Computed values

Sr2HfTiO6 (space group Pmm2), +3% shear strain between [010] and [100] by SCAN => conduction-band effective mass 1.56 m_0
trigonal Al3As2Sb (space group P3m1), +1.5% biaxial strain in the (10-10) plane, other dimensions held by PBEsol+D3(BJ) => conduction-band effective mass 0.08 m_0
monoclinic ordered Mg0.125Zn0.875O (space group Pm) by PBE => conduction-band effective mass 0.17 m_0
monoclinic ordered Ge0.25Si0.75O2 (space group P2/m) by PBEsol => conduction-band effective mass 0.46 m_0
tetragonal SnPbCs2Cl6 (space group P4/m), -3% uniaxial strain along [110], other dimensions held by PBEsol => conduction-band effective mass 0.22 m_0
monoclinic BAl3N4 (space group Cm) by LDA (remark: doubtful) => conduction-band effective mass 0.75 m_0
rhombohedral ZnMgGe2O6 (space group R3) by PBE => conduction-band effective mass 0.28 m_0
orthorhombic Ga2SiO5 (space group Pnma) by PBEsol => conduction-band effective mass 0.33 m_0
orthorhombic SnCd2MgO4 (space group Amm2) by LAK => conduction-band effective mass 0.38 m_0
MgZnS2 (space group Cm) by PBEsol => conduction-band effective mass 0.22 m_0
trigonal YLuO3 (space group P3m1) by LDA => conduction-band effective mass 0.79 m_0
YSc2In2N5 (space group R-3m), -1% uniaxial strain along [1-100] by PBEsol (remark: doubtful) => conduction-band effective mass 0.56 m_0